Calculated properties

With SevenNet-l3i5 (machine-learned potential), we obtain for TaNbMo2 intermetallic [F-43m, cubic] a Debye temperature Θ_D from the average sound velocity of 206.4 K.
With GAM, we obtain for ScNiCoIn intermetallic [F-43m, cubic] a Debye temperature Θ_D from the average sound velocity of 414.9 K.
With GAM, we obtain for LiIrSe2 [P-3m1] a Debye temperature Θ_D from the average sound velocity of 248.8 K.
Calculations on magnesium mercury zinc sulfide (MgHg2Zn5S8) [P3m1, trigonal] with DFT-PBEsol yield a Debye temperature Θ_D from the average sound velocity of 273.2 K.